DFT results

Formula, Theory, Remark, Young's modulus (Y) [GPa], Mean coordination, Average bond length d_avg [Å], Formation energy relative to the pure elements [eV per atom], Calculated pressure [GPa]
"melt-quenched amorphous Si:H (32 at.% H, 1.885 g/cc)", r2SCAN+rVV10, a learned potential made the glass, 59.8, 4.00, 2.351, 0.199, 0.12